tetragonal Y₂PdCd in P4/mmm
functional: DFT-r2SCAN
density: 6.942 g cm⁻³
mean nearest-neighbour (NN) spacing: 3.087 angstrom
unit-cell parameter a: 3.566 angstrom
lattice parameter c: 7.461 angstrom
⟨d_NN⟩ (Cd site, 8-fold coordination): 3.245 angstrom

tetragonal RhSn₂ in I4/mcm
functional: HSE12s
softest optical mode frequency at q = 0 (negative if unstable): 97.35 1/cm

hexagonal Ba₂Ga₃Si in P6̄m2
functional: DFT-PBEsol
remark: without LO-TO splitting
highest optical phonon frequency at Γ: 316 1/cm

rhombohedral PdSnTe₂ in R3̄m
functional: DFT-HSE06
calculated electronic band gap: 0.0 eV

monoclinic K₂HgBrCl₃ in Cm
functional: DFT-r2SCAN
density: 3.649 g cm⁻³
mean nearest-neighbour (NN) spacing: 2.781 angstrom
unit-cell parameter a: 14.00 angstrom
b: 4.254 angstrom
lattice parameter c: 8.225 angstrom
angle between the a and c axes of the conventional cell: 120.2 deg

cubic MgTiCu₄ in F4̄3m
functional: SevenNet-l3i5 (machine-learned potential)
bulk modulus B: 119 GPa

trigonal Na₂ThAs₂ in P3̄m1
functional: PET-OMat-S (machine-learned potential)
stiffness matrix element C44: 26.17 GPa
Poisson's ratio (Voigt–Reuss–Hill average): 0.236
aggregate compressional wave velocity V_P: 3.822 km/s
polycrystalline transverse sound velocity: 2.245 km/s
θ_D^el: 247.7 K

monoclinic Cd₂Zn₂S₃Se in Pm
functional: DFT-r2SCAN
density: 4.762 g cm⁻³
mean nearest-neighbour (NN) spacing: 2.396 angstrom
unit-cell parameter a: 6.567 angstrom
b: 4.015 angstrom
lattice parameter c: 7.020 angstrom
angle between the a and c axes of the conventional cell: 90.29 deg